First-principles data

r²SCAN+rVV10 run on rhombohedral BaTiO3(11-20) on a fluorite CaF2(110) substrate finished: ideal work of separation (W_sep) = 1.14 J/m2, shortest distance across the interface = 2.24 Å, interface dipole = 1.44 eV
r²SCAN+rVV10 run on cubic ScPt3(100) on a marcasite-type CuSe2(101) substrate finished: ideal work of separation (W_sep) = 2.50 J/m2, shortest distance across the interface = 2.40 Å, V_CPD = -0.59 eV
r2SCAN run on crystalline ReRu gate on a-HfO2, with 7 interfacial O atoms per nm² (remark: a learned potential made the glass) finished: work function of the metal surface exposed by separating the interface = 5.931 eV, work of separation with slabs frozen at the interface geometry = 1.414 J/m2
r2SCAN run on crystalline HfMoN2 gate on a-ZrO2, with 4.5 interfacial O atoms per nm² (remark: a learned potential made the glass) finished: work function of the metal surface exposed by separating the interface = 5.838 eV